Computed values

SrCa4O5 (space group C2/m), (010) surface, 6.8 Å film / HSE06 / ionization potential: 4.38 eV
ordered Cd0.25Hg0.75Te (space group Amm2, #38), In substitutional on Hg (site 1 of 2), sublattice concentration 1/12 / PBEsol / substitution energy: 0.15 eV